At the hybrid DFT (HSE06) level, Au_Si in zinc-blende CSi (3C polytype, charge -1, spin 1, about C3v symmetry, nucleus: Si with 4 C at 1.85 to 1.90 Å, 3.09 Å from the atom with the most spin, mean of 6 alike) (remark: the ground state is unsure; the isotropic part lacks core polarization) shows a smallest-magnitude principal value of the ²⁹Si hyperfine tensor of 5.30 MHz, an intermediate-magnitude principal value of the ²⁹Si hyperfine tensor of 6.08 MHz and a largest-magnitude principal component of A(²⁹Si) of 6.35 MHz.